Computed values

Within rev-vdW-DF2, H* transfer to an acac ligand of Rh(acac)2* giving Rh(acac)* + Hacac* on Rh(211) (Hacac: acetylacetone (enol), acac: acetylacetonate) (remark: this method puts whole depositions too far uphill) is found to have a reaction energy (each species adsorbed separately) of -0.17 eV.